compound	symmetry	case	theory	remark	mean electron mass [m_e]
AuPF6	Fm-3m	-	DFT-r2SCAN	-	0.70
ordered Cd2Mg0.5Hg0.5BeTe4	Imm2	strained +2.4% in shear between [001] and [010]	DFT-r2SCAN	-	0.13
CsCaP	P4/nmm	-	mBEEF	-	0.60
ordered LiSrAs0.75P0.25	Pm	under 1 GPa	DFT-r2SCAN	doubtful: the cell isn't fully relaxed	0.49
LiF2H	R-3m	-	DFT-PBEsol	-	0.74
CaMg5As4	P-3m1	-1% biaxial strain in the (0001) plane	DFT (LDA)	-	0.35
Sr2SnBr8	C2/m	-	DFT-PBEsol	doubtful	0.69
TlPbCl3 (thallium lead trichloride)	Pnma	using the TlPbBr3 cell parameters	DFT-r2SCAN	doubtful: a control may not isolate what it is meant to, or may not be quite as described	0.51